First-principles data

PtWSe4 [P312] | rev-vdW-DF2 | net magnetization: 0.0 Bohr magnetons per atom
BaTmCuFeO5 [P4mm], couplings: orders-hse06, transition: Néel, kelvin: 300 | HSE06 fit to orders, Monte Carlo (remark: classical, and 732 K with the quantum factor) | Néel temperature from HSE06 energy mapping: 331 K